{"compound": "thermal ALD of Ir on Ir(111) from IrCl3, then O2, then H2", "system": "doses: 10 Pa for 2 s then 100 Pa for 10 s then 100 Pa for 10 s, with 5 s purges", "method": "a mean-field microkinetic model on RPBE//rev-vdW-DF2 (worse than guessing on published processes)", "remark": "this model missed its lab check; no growth of Ir; that may be false, as this functional puts deposition too far uphill", "net growth per cycle of iridium at a deposition temperature of 100 °C [atoms/nm²]": 0.00}